When the (11$\bar{2}$0) surface plane of RhCu$_{2}$Al$_{3}$ (P$\bar{3}$m1, No. 164) (slab thickness = 4.2 Å) is calculated with PET-OMat-S (machine-learned potential), the surface energy per unit area is 1.27 J/m^2.

When the (10$\bar{1}$0) surface plane of BaPdO$_{3}$ (P6$_{3}$mc, No. 186) (slab thickness = 9.8 Å) is calculated with HSE06, the surface energy per unit area is 0.48 J/m^2.

We ran vdW-DF-cx on the (010) surface plane of Rb$_{4}$Au$_{2}$O (C2/m, No. 12) (slab thickness = 10.8 Å) (remark: doubtful: it includes the strain energy of another functional's geometry) and found that its surface energy per unit area is 0.38 J/m^2.

We ran r2SCAN on the (001) surface of CdGeO3 perovskite (Pnma) (10.5 Å film) and found that its surface energy per unit area is 1.07 J/m^2.

When the (100) surface plane of Hg$_{2}$Zn$_{3}$S$_{4}$Se (I$\bar{4}$m2, No. 119) (slab thickness = 7.9 Å) is calculated with r2SCAN, the surface energy per unit area is 0.37 J/m^2.

We ran r²SCAN+D3(BJ)-ATM on the (11$\bar{2}$0) surface plane of YAgAl (P$\bar{6}$m2, No. 187) (slab thickness = 11.4 Å) (remark: doubtful: the cells may differ in a second way, such as a distortion that only some of them made, so their differences needn't come from the stated change) and found that its surface energy per unit area is 1.48 J/m^2.

We ran BLYP on the (110) surface of HfPd2Au (P4/mmm) (7.3 Å film) (remark: doubtful: it includes the strain energy of another functional's geometry) and found that its surface energy per unit area is 0.74 J/m^2.

When the (001) surface plane of Li$_{2}$SnF$_{6}$ (P4$_{2}$/mnm, No. 136) (slab thickness = 18.4 Å) is calculated with MS-PBEl (remark: doubtful: it includes the strain energy of another functional's geometry), the surface energy per unit area is 0.18 J/m^2.

When the (010) surface plane of Tl$_{5}$Cl$_{3}$Br$_{2}$ (C2/m, No. 12) (slab thickness = 8.8 Å) is calculated with LDA (remark: doubtful: it includes the strain energy of another functional's geometry), the surface energy per unit area is 0.23 J/m^2.

When the (0001) surface plane of Au$_{2}$CuZn$_{4}$ (R$\bar{3}$m, No. 166) (slab thickness = 6.8 Å) is calculated with PBEsol, the surface energy per unit area is 1.02 J/m^2.

When the (001) surface plane of AmI$_{2}$ (P2$_{1}$/c, No. 14) (slab thickness = 15.2 Å) is calculated with HSE06 (remark: doubtful: it includes the strain energy of another functional's geometry), the surface energy per unit area is 0.26 J/m^2.

When the (11$\bar{2}$0) surface plane of SrGa$_{2}$Si$_{2}$ (P$\bar{3}$m1, No. 164) (slab thickness = 6.3 Å) is calculated with PET-OMat-S (machine-learned potential), the surface energy per unit area is 0.59 J/m^2.

We ran PBEsol on the (101) surface plane of Li$_{4}$SSe (P4/mmm, No. 123) (slab thickness = 13.4 Å) and found that its surface energy per unit area is 0.35 J/m^2.

We ran PET-OMAD-S (machine-learned potential) on the (110) surface plane of TiCu$_{8}$ (I4/mmm, No. 139) (slab thickness = 10.9 Å) and found that its surface energy per unit area is 1.57 J/m^2.

When the (10$\bar{1}$0) surface plane of CaAg$_{2}$Ga (R$\bar{3}$m, No. 166) (slab thickness = 3.9 Å) is calculated with PBEsol, the surface energy per unit area is 0.95 J/m^2.

When the (001) surface plane of B20 MnSi (P2$_{1}$3, No. 198) (slab thickness = 4.5 Å) is calculated with PBEsol, the surface energy per unit area is 2.43 J/m^2.

When the (110) surface of Au3Sn2Sb2 (C2/m) (12.1 Å film) is calculated with HSE06 (remark: doubtful: it includes the strain energy of another functional's geometry), the surface energy per unit area is 0.54 J/m^2.

When the (110) surface plane of MgSc$_{3}$Au$_{2}$ (P4/mmm, No. 123) (slab thickness = 9.7 Å) is calculated with r²SCAN+SOC, the surface energy per unit area is 1.17 J/m^2.

We ran PBEsol on the (010) surface plane of In$_{2}$Ga$_{2}$BAs$_{5}$ (Cm, No. 8) (slab thickness = 4.0 Å) and found that its surface energy per unit area is 0.45 J/m^2.

When the (110) surface plane of CaInBr$_{3}$ (Cmcm, No. 63) (slab thickness = 8.0 Å) is calculated with HSE06, the surface energy per unit area is 0.19 J/m^2.

We ran HSE06 on the (110) surface plane of AgCu$_{9}$ (P4/mmm, No. 123) (slab thickness = 7.3 Å) (remark: doubtful: it includes the strain energy of another functional's geometry) and found that its surface energy per unit area is 1.26 J/m^2.

We ran SevenNet-l3i5 (machine-learned potential) on the (110) surface of Ag3Cu (P4/mmm) (6.0 Å film) and found that its surface energy per unit area is 0.87 J/m^2.

We ran r²SCAN+D4 on the (010) surface plane of Ga$_{2}$S$_{2}$Te (Cc, No. 9) (slab thickness = 13.9 Å) and found that its surface energy per unit area is 0.69 J/m^2.

When the (110) surface plane of BeSnSb$_{2}$ (I$\bar{4}$2d, No. 122) (slab thickness = 19.2 Å) is calculated with PBEsol, the surface energy per unit area is 0.72 J/m^2.